First-principles data

When a t-ZrO$_2$ (001) slab in vacuum (P42/nmc, 6 cation layers) (indexed on a 3.6 × 3.6 × 5.2 Å cell, with 1 × (O replaced by NH) on each face per 26 Å² cell) is calculated with LDA on r²SCAN+rVV10 geometries (remark: not checked against measurements), the surface energy (mean of both faces, relative to the crystal and free NH3 and H2O at 0 K) is 2.28 J m-2, the formation energy relative to bulk monoclinic P21/c and gas-phase NH$_3$ and H$_2$O at 0 K is 667.4 meV per cation, the E(parent bulk) − E(monoclinic P21/c bulk) is 54.7 meV per cation and the substitution energy relative to the clean slab, per O replaced by NH, with NH$_3$ as reactant and H$_2$O as by-product (negative if exothermic) is 0.992 eV.